Calculated properties

ScNbP (scandium niobium phosphide) in Pnma, #62, (010) surface, thickness t = 7.1 Å / r2SCAN / WF: 3.65 eV
YAg2In intermetallic, (110) thin film, ~10 Å thick, outermost Ag replaced by Cd / HSEsol / calculated VBM–CBM gap: 0.00 eV